Computed values

With binary-encounter-Bethe (BEB) theory on G0W0 levels//ωB97X-D3(BJ), we obtain for gaseous SnCl3(OSiH3) (name: trichloro(siloxo)tin) (remark: not checked against measurements) a total electron-impact ionization cross section Q_ion(100 eV) of 17.8 Å², a total electron-impact ionization cross section Q_ion(200 eV) of 13.8 Å², a total electron-impact ionization cross section Q_ion(500 eV) of 7.92 Å² and a total electron-impact ionization cross section Q_ion(1000 eV) of 4.75 Å².
With HSE06, we obtain for Ca incorporated on the Zr sublattice complexed with Cl incorporated on the O sublattice in monoclinic zirconium oxide (charge 0, spin 1/2, on the O site with 3 Zr at a mean 2.09 Å, about C1 symmetry, nucleus: Cl with 3 O at 2.43 to 2.68 Å, 3 Zr at 2.48 to 2.87 Å and 1 Ca at 2.59 Å, part of the defect, 2.43 Å from the atom with the most spin) (remark: this charge is never the stable one) a ³⁵Cl NQCC of 14.6 MHz, a nuclear quadrupole coupling asymmetry η of 0.62, a Voronoi atomic spin population ρ of 0.131 electrons, a Ns↑ − Ns↓ in the atom's PAW sphere of 0.008 electrons, a net p-electron spin within the atom's projector augmented-wave sphere of 0.108 electrons and an atomic d spin population ρd (PAW sphere) of 0.002 electrons.
With r2SCAN, we obtain for Na incorporated on the Zn sublattice complexed with Si incorporated on the Zn sublattice in zinc monoxide (ZnO) (charge +1, C1 symmetry, local vibrational mode: the 3rd highest of 4) a fraction of the mode's kinetic energy localized on the defect's Si atom of 0.44, a highest single-atom kinetic energy fraction of the mode among 3 O neighbors at 1.67 Å from the defect Si atom of 0.30, a proportion of the vibrational mode's kinetic energy carried by an O neighbour 1.67 Å away from the Si of the defect (2nd greatest share of 3 such neighbours) of 0.19, a mode kinetic energy fraction on O at 1.67 Å from the defect Si atom (3rd highest value among 3 such neighbors) of 0.04 and an angle of the mode eigenvector to the crystallographic c axis at the defect's silicon atom of 25 °.
With r2SCAN+rVV10, we obtain for a surface Ga atom (bonded to 3 N, and to C of the adsorbate; 1.7 Å below the adsorbate-free surface's top heavy atom) beside reacted CO (turned into CH2NO (with NH2 from the slab, on Ga)) on GaN(10-10) fully covered with Ga-NH2 and N-H groups (one NH2 per top Ga, one H per top N) (1.01 nm⁻² coverage) (remark: other products may be lower) a min. Ga-N bond distance of 1.95 angstrom, a max. Ga-N bond distance of 1.96 angstrom and a Ga–C(ads) bond length of 2.03 angstrom.
Calculations on HCOOH adsorbed on Rh(111) precovered with 1.3 (Cp) per nm² (1.57 nm² cell) with r2SCAN+rVV10//rev-vdW-DF2 (remark: the same calculation in rev-vdW-DF2 missed its lab check on clean surfaces; the slab's lower magnetic state isn't used) yield an adsorption energy E_ads (negative = bound) of -0.87 eV.
Calculations on Cu in place of Mo at the coincidence heterointerface of tetragonal MoSi2(110) and N-terminated 2H (wurtzite) AlN(000-1) (one solute atom per 0.71 nm², with AlN strained -2.8% and -3.1% to fit a 4:9 surface-cell match at 0.1° rotation) with r2SCAN (remark: not checked against measurements; an idealized interface, with no sites tried inside the AlN; may depend strongly on the coverage; the conductor would break within itself first; the fracture surfaces are metastable) yield a fracture-surface segregation energy of a substitutional solute relative to bulk MoSi2, solute on the MoSi2 side (negative if bound) of -4.33 eV.
Calculations on Sn on C's site next to interstitial C in C (Fd-3m) (charge -2, Cs symmetry, atom: the defect's C, with 3 C and 1 Sn as neighbours) with r2SCAN (remark: the defect has a further local mode, which wasn't calculated) yield an Einstein frequency along the stiffest axis (all other atoms fixed) of 1533 1/cm, an Einstein-oscillator wavenumber ν̃_E for one atom vibrating along its second-stiffest axis in an otherwise rigid lattice of 1351 1/cm and a lowest principal Einstein frequency of the atom with the rest of the lattice held fixed of 430 1/cm.
Calculations on the reaction N-GaEt2* + NH3 + NH3 → N-GaEt(NH2)* + C2H6 + NH3 (co-reactant's ligand exchange; following N-H* + GaEt3 → N-GaEt2* + C2H6; the grafted Ga is bonded to one N and one NH2 of the surface) on (0001) surface of β-Si3N4 covered with NH2 (6.0 nm⁻²) and NH (6.0 nm⁻²) (cell area 1.50 nm²) with RPBE//r2SCAN+rVV10 (remark: not checked against measurements; other bonds change too) yield a reaction energy from separated reactants to separated products of -1.33 eV and an E_des, both gas-phase products of -0.49 eV.
With LAK on r2SCAN geometries, we obtain for an O atom (bonded to 3 In and 1 Zn at 2.05 to 2.27 Å) in amorphous In-Zn oxide (In:Zn = 2:1) (defect-free, quenched sample 4) (remark: such values missed their lab check; a learned potential made the glass) an electric quadrupole coupling constant C_Q of the O-17 nucleus of 3.39 MHz.
With LAK on r2SCAN+rVV10 geometries, we obtain for 2H-MoS2 (P63/mmc) with V on 3.12% of the Mo sites (5.8×10²⁰ cm⁻³) (bulk layered crystal, periodic array of neutral dopants, at the undoped r2SCAN+rVV10 lattice, no spin-orbit coupling) (remark: the same calculation in HSE06 missed its lab check) a calculated doping-induced band gap change between the host-like band edges of -0.043 eV.
With rev-vdW-DF2//r2SCAN+rVV10, we obtain for the reaction OH* + N2H4 → NHNH2* + H2O (surface group's replacement) on hydroxylated bixbyite In2O3(111) with 3.4×10¹⁴ cm⁻² bridging OH groups (1.78 nm² supercell) (remark: not checked against measurements) a pre-reaction adsorption energy, negative when bound of -1.27 eV, a reaction energy from separated reactants to separated products of -0.29 eV, an energy change from separated reactants to products still adsorbed on the surface of -0.88 eV and a ΔE_des of the gaseous product of 0.59 eV.
Calculations on C incorporated on the O sublattice complexed with Ti incorporated on the Hf sublattice in baddeleyite-type hafnium dioxide (charge +2, on the O site with 3 Hf at 2.04 to 2.14 Å, atom: O with 1 C at 1.50 Å, 2 Hf at 2.18 to 2.19 Å and 1 Ti at 2.32 Å, 1.5 Å from the defect) with r2SCAN yield an O Bader charge q (ground state) of -1.20 e and a Δq_Bader(O) relative to the pristine bulk of 0.09 e.
Calculations on SiCl2N(CH3)2* → SiClN(CH3)2* + Cl* on Co/Si-terminated CoSi2(110) with harmonic transition-state theory on RPBE//rev-vdW-DF2 yield a log10 of the forward rate constant in s⁻¹ at 200 °C of 11.2, a log10 of the forward rate constant in s⁻¹ at 300 °C of 11.6, a log10 of the forward rate constant in s⁻¹ at 400 °C of 12.0 and a log₁₀(k_−1/s⁻¹), reverse step, per site with θ = 1 for each reacting adsorbate, T = 300 °C of 13.1.
With DD-RSH-CAM, we obtain for interstitial Li in alpha-quartz GeO2 (P3121) (remark: a lower state may be missing; the host's gap may be too wide; this method missed its lab check) a charge-state transition level (+/0) under the CBM of 0.28 eV.
Calculations on thermal ALD of ScSi on Sc/Si-terminated ScSi(010) (axes c < a < b) from Sc(N(CH3)2)3, then Si2Cl6, then H2 (doses: 10 Pa for 2 s then 100 Pa for 10 s then 100 Pa for 10 s, with 5 s purges) with a mean-field microkinetic model on optB88-vdW//rev-vdW-DF2 (worse than guessing on published processes) (remark: this model missed its lab check; the model has no silicide that is richer in Si; growth from the precursor alone may be false; the model has no sink for the precursor's carbon, so any that stays limits growth; some by-products' volatility is assumed; self-limited growth, with solid ScN favoured) yield a net areal density of Sc atoms added per cycle at 400 °C of 0.62 atoms/nm².
With transition-state theory on r2SCAN+rVV10, we obtain for a single Sb adatom at a close-packed step on the W(110) surface (remark: this method missed its lab check on barriers; the slab's magnetism may be an artefact) a per-path rate constant for interlayer hopping down the step at 25 °C of 0.027 s⁻¹, a per-path rate constant for interlayer hopping down the step at 100 °C of 16 s⁻¹, a per-path rate constant for interlayer hopping down the step at 250 °C of 24000 s⁻¹ and a per-path rate constant for interlayer hopping down the step at 400 °C of 1.3e+06 s⁻¹.
Calculations on the reaction Sc(C2H5)* + F* + Zn(C2H5)2(g) → Sc(C2H5)2* + ZnF(C2H5)(g) at a top Sc atom (originally bonded to 5 F) on ScF3(100) slab at its fivefold-coordinated site (1.62 nm² supercell) with rev-vdW-DF2//r2SCAN+rVV10 (remark: not checked against measurements; includes a rearrangement of the surface) yield a reaction energy of ligand uptake of 1.22 eV.
Calculations on layered hexagonal ZnO (flatness imposed) with an S content of 4.17% on the anion sublattice (Zn48O46S2 cell at its equilibrium lattice parameters) with HSE06 on r2SCAN+rVV10 geometries (remark: this method missed its lab check) yield a calculated band gap Eg (counting any defect levels) of 2.3 eV.
Calculations on a surface Ta atom (bonded to H and 10 Ta, and to C and Cl of the adsorbate; 0.1 Å above the adsorbate-free surface's top heavy atom) beside reacted AlMe2Cl (split into C2H5Al (on Ta), H (on Ta) and Cl (on Ta)) on adsorbate-free Ta(110) (0.81 nm⁻² coverage) with r2SCAN on r2SCAN+rVV10 geometries (remark: other products may be lower) yield a ground-state QTAIM charge of Ta of 0.57 e and a QTAIM charge of Ta in the presence of the core hole, including the hole's charge of -0.12 e.
With r2SCAN, we obtain for an O atom (bonded to 1 In, 1 Ga and 1 Zn; 3.34 Å from the defect) at an O vacancy holding one H (charge -1; as H on metal; the missing O was bonded to 1 Ga and 3 Zn; nearest metals Ga at 1.8 Å, Zn at 2.0 Å, Zn at 2.0 Å, Zn at 2.6 Å and In at 3.3 Å) in amorphous multicomponent oxide with In, Ga and Zn cations in a mole ratio of 1:3:6 (remark: such values missed their lab check; a learned potential made the glass; it may ionize in a larger cell; metals trap two of the electrons, and in HSE06 such forms are almost never as stable as charge +1) an electric quadrupole coupling constant C_Q of the O-17 nucleus of 4.09 MHz and an asymmetry parameter of the nuclear quadrupole interaction of 0.25.
Calculations on a normal Si-O bond in the near-interface region of SiO2 on Ge(001) (1.8 Å into the amorphous SiO2 from interface 1, total charge 0, reaction: Si-O + H2 → Si-H + H-O) with r2SCAN+rVV10 (remark: one path at one site in one model; may include a change elsewhere in the stack; not checked against measurements) yield an energy change from the isolated neutral site and gaseous H2 to the initial state of -0.15 eV, a ΔETS vs. neutral site + H2(g) of 2.28 eV and an energy of the final state with respect to the neutral site plus free H2 of 1.09 eV.
Calculations on N diffusion along the symmetric tilt grain boundary of hcp Ti with boundary plane (10-11) and tilt axis [1-210] with r2SCAN (remark: this method missed its lab check) yield an E(substitutional N) − E(most stable N state there) of 1.59 eV and an energy of the N interstitial relative to the lowest-energy N configuration there of 0.00 eV.
With HSE06, we obtain for Os on Sn's site in rutile SnO2 (P42/mnm) (net spin 1 μB at charge +3 and 0 μB at charge +2) a configuration-coordinate difference ΔQ between the q = +3 and q = +2 equilibrium geometries of 2.06 amu^½ Å and a max. atomic displacement, +3/+2 of 0.08 angstrom.
With r2SCAN ΔSCF on r2SCAN+rVV10 geometries, we obtain for a C atom (bonded to O and 2 C, and to Ru of the surface; one of 2 alike) of intact adsorbed 2,2,6,6-tetramethyl-3,5-heptanedione (enol) on bare Ru(0001) (coverage 0.63 per nm²) (remark: not checked against measurements) a core-level C 1s binding-energy shift (relative to C bonded to O and 2 C in gaseous Hthd, a mean over 2 such atoms, after adding the adsorbate-free surface's work function) of -2.26 eV, an initial-state part of the C 1s shift (relative to C bonded to O and 2 C in gaseous Hthd, a mean over 2 such atoms, after adding the adsorbate-free surface's work function) of 0.77 eV and a final-state (screening) part of the C 1s shift (relative to C bonded to O and 2 C in gaseous Hthd, a mean over 2 such atoms, after adding the adsorbate-free surface's work function) of -3.03 eV.
Calculations on the oxidation of the Si-Si bond of SiH2-Si by H2O2 with F⁻ in water, on an edge of a ten-atom silicon cage capped with H as on a (100) face (cluster model) (stepwise oxidation mechanism, with 3 additional explicit waters, etchant as a preformed complex at 1 M) with ωB97M-V/C-PCM//B3LYP-D4 (remark: this method missed its lab check) yield a Gibbs free energy of activation ΔG‡ at 25 °C for the greatest climb from the reactants or any previously reached minimum of 93.4 kJ/mol and a log10 of the reaction rate per bond in 1/s from the Eyring equation at 25 °C with the preassociated etchant complex at 1 M of -3.6.
Calculations on the ligand transfer F* + Hhfac → hfac* + HF, which hands hfac to a top Ca atom (originally bonded to 7 F) on CaF2 (111) surface (1.52 nm² supercell) with ωB97M-V//r2SCAN+rVV10 (remark: r2SCAN+rVV10 missed its lab check on barriers; a higher saddle may lie on the way; a lower path may exist; no saddle was found) yield an effective barrier including desorption, defined as the largest rise from any state to a later state of 1.02 eV.
With r2SCAN ΔSCF on HSE06 geometries, we obtain for a Hf atom (bonded to 6 O at 1.90 to 2.79 Å; 2.4 Å from the defect's centre; 0.9 Å into the monoclinic HfO2 from the interface) at an O vacancy (charge +2; 2.5 Å into the monoclinic HfO2 from the interface) in a stack of monoclinic HfO2(001) on amorphous SiO2 (remark: atoms' shifts narrowly missed their lab check; one small model of the interface; the frozen core made Hf's shifts 21% too large in test molecules) a Hf 4f binding energy shift with respect to the same atom without the defect of 0.82 eV.
With r2SCAN, we obtain for wurtzite Zn0.67Mg0.33O with scandium substituted on 8.33% of cation sites and a compensating cation-vacancy concentration of 4.17% of cation sites (unstressed single-domain crystal, disorder represented by a single Zn26Mg16Sc4O48 quasirandom cell) (remark: the same calculation in r2SCAN+rVV10 missed its lab check; functionals disagree widely) a clamped-film piezoelectric coefficient d33,f along c of 17.50 pm/V.
Calculations on an O atom (bonded to 1 In and 2 Ga at 1.86 to 2.08 Å) in amorphous In-Ga oxide (In:Ga = 1:1) (defect-free, quenched sample 8) with LAK on r2SCAN geometries (remark: such values missed their lab check; a learned potential made the glass) yield an electric quadrupole coupling constant C_Q of the O-17 nucleus of 4.29 MHz.
Calculations on the aqueous cleavage of the Sn-O bond of Sn(CH3)(OH)2-OSn(OH)2CH3 (a cluster model of a tin-oxo resist) by acetic acid (with 3 extra explicit water molecules and 1 M etchant, route where the new group first attaches to the metal) with ωB97M-V/C-PCM//B3LYP-D4 (remark: this method missed its lab check; includes the metal's uptake of water; the metal may hold too few waters; forms with a further bridge, which can be much lower, were left out) yield a G_rel of the reactant complex (RC) at 25 °C, with the infinitely separated reactants set to zero of -39.7 kJ/mol and a ΔG(separated reactants → intermediate) at 25 °C, with the bond still intact and a new ligand other than water on the metal of -51.2 kJ/mol.
With DD-PBE0 on HSE06 geometries, we obtain for K incorporated on the Ga sublattice in β-gallia (charge +2, spin 2, on the Ga site with 4 O at a mean 1.84 Å, about C1 symmetry, nucleus: K with 5 O at 2.23 to 3.12 Å, part of the defect, 2.23 Å from the atom with the most spin) (remark: a lower, rearranged state exists; the ground state is unsure) an e²qQ/h of ³⁹K of 3.91 MHz and a Voronoi atomic spin population ρ of 0.078 electrons.
With r2SCAN ΔSCF on r2SCAN+rVV10 geometries, we obtain for a Cl atom (bonded to 3 Y of the surface) of reacted SiMe3Cl (split into C3H9Si (on O) and Cl (on Y)) on Y2O3(111) (bixbyite, hydroxylated, bridging OH: 3.1 nm⁻²) (0.52 nm⁻² coverage) (remark: not checked against measurements; other products may be lower) a Cl 2p3/2 XPS chemical shift from Cl bound to Si in gas-phase chlorotrimethylsilane (TMSCl) of -3.04 eV, an initial-state part of the Cl 2p3/2 shift (relative to Cl bonded to Si in gaseous SiMe3Cl) of -1.57 eV and a final-state (screening) part of the Cl 2p3/2 shift (relative to Cl bonded to Si in gaseous SiMe3Cl) of -1.47 eV.